Calculated properties

Q: What does r2SCAN give for the complex formed by a Ga-on-Zn antisite and an In monovacancy in IGZO (P2/m) (with its cations ordered, on the In site with 6 O neighbours at a mean 2.19 Å, net spin 2 μB at charge +2 and 1 μB at charge +1) (remark: the same atoms are lower as another defect; one charge would lose its carrier to a band; such values missed their lab check)?
A: The effective phonon energy (charge +2, along the +2/+1 configuration coordinate) is 23 meV, the relaxation energy (charge +1, from the geometry of charge +2) is 0.58 eV, the Huang Rhys factor (charge +1, from the geometry of charge +2) is 13, the effective phonon energy (charge +1, along the +2/+1 configuration coordinate) is 32 meV and the emission width at 0 K (electron capture at charge +2) is 0.42 eV.

Q: What does HISS give for the complex formed by substitutional C on the Al site and an O monovacancy in alpha-aluminium oxide (net spin 1 μB at charge -2 and 0 μB at charge -3, in a metastable form at charge -2) (remark: it has rearranged away from the named sites; the same atoms are lower as another defect; one charge is never the lowest (negative U); a lower electronic state was found; one vibration describes it poorly; such values missed their lab check)?
A: The effective phonon energy (charge -2, along the -2/-3 configuration coordinate) is 38 meV, the Huang Rhys factor (charge -3, from the geometry of charge -2) is 100, the effective phonon energy (charge -3, along the -2/-3 configuration coordinate) is 49 meV and the emission width at 0 K (electron capture at charge -2) is 0.63 eV.